Compound, Symmetry, System, Theory, γ_surf [J/m²]
MgHgZn2Se4, I-42m, (110) surface, DFT-r2SCAN, 0.4